Computed values

At the LAK on r²SCAN geometries level, an O atom (neighbours Zn at 1.89 Å (which has 3 O), In at 2.04 Å (6 O), In at 2.13 Å (5 O); 3.41 Å from the defect) at an O vacancy holding one H (charge 0; as H on metal; the missing O was bonded to 1 In, 1 Ga and 1 Zn; nearest metals In at 1.9 Å, Zn at 2.0 Å, Ga at 2.3 Å, In at 2.8 Å and In at 3.5 Å) in amorphous InGaZnO4 (a-InGaZnO4) (remark: a learned potential made the glass; it may ionize in a larger cell; this form is never the stable one in HSE06) shows a s-projected atomic spin population (PAW sphere) of 0.007 electrons and a p-electron spin moment of the atom within its PAW sphere of 0.044 electrons.